First-principles data

compound & case & theory & remark & V$_{bi}$ at D = 0 (top electron barrier minus bottom) [V] \\
\hline
wurtzite-type Al$_{0.67}$Sc$_{0.33}$N(0001) capacitor with Ti-terminated TiN(111) electrodes at zero bias & 8 cation planes thick, ordered alloy with zigzag chains of the rarer cation, rock-salt TiN strained to fit the film, abrupt single-domain model, with Al in place of all the outermost cations at its top interface & RPBE on r²SCAN+rVV10 geometries & not checked against measurements; the electrode is strained by up to 5.6%; such voltages were far off in lab checks, mostly with the wrong sign & -0.01 \\
(001)-oriented polar orthorhombic HfO$_{2}$ (space group Pca2_1) between short-circuited titanium-terminated TiN(111) electrodes & 8 cation planes thick, rock-salt TiN strained to fit the film, abrupt single-domain model, polarization counted from cubic fluorite, with 1/2 F added for each outermost cation at its top interface & TASK on r²SCAN+rVV10 geometries & not checked against measurements; such voltages were far off in lab checks, mostly with the wrong sign & -0.15 \\
(001)-oriented polar orthorhombic Hf$_{0.5}$Zr$_{0.5}$O$_{2}$ (space group Pca2_1) between short-circuited titanium-terminated TiN(111) electrodes & 8 cation planes thick, ordered alloy, rock-salt TiN strained to fit the film, abrupt single-domain model, polarization counted from cubic fluorite, with 1/2 H added for each outermost cation at its top interface & r²SCAN+rVV10 & not checked against measurements; such voltages were far off in lab checks, mostly with the wrong sign & 0.54 \\
short-circuited Mo(110)/wurtzite Al$_{0.67}$Sc$_{0.33}$N(0001)/Mo(110) capacitor & 8 cation planes thick, ordered alloy with zigzag chains of the rarer cation, bcc Mo strained to fit the film, single domain, with In in place of all the outermost cations at its top interface & r²SCAN+rVV10 & not checked against measurements; an interface reacted; such voltages were far off in lab checks, mostly with the wrong sign & 0.17 \\